DFT results

CuK2F4 (Cmce)
functional: r2SCAN, with faces that a learned potential relaxed and DFT didn't
formation energy of a 5 nm particle, from slabs that a learned potential relaxed and DFT didn't: -2.515 eV per atom

Eu2O2Te (I4/mmm), face: (0 0 1)
functional: r2SCAN, with faces that a learned potential relaxed and DFT didn't
formation energy of a 5 nm particle, from slabs that a learned potential relaxed and DFT didn't: -2.538 eV per atom

Nd2AlO3N (I4mm)
functional: r2SCAN, with faces that a learned potential relaxed and DFT didn't
formation energy of a 5 nm particle, from slabs that a learned potential relaxed and DFT didn't: -2.875 eV per atom

InNdTe4 (P4/nbm), face: (0 0 1)
functional: r2SCAN+rVV10, with faces that a learned potential relaxed and DFT didn't
formation energy of a 5 nm particle, from slabs that a learned potential relaxed and DFT didn't: -0.667 eV per atom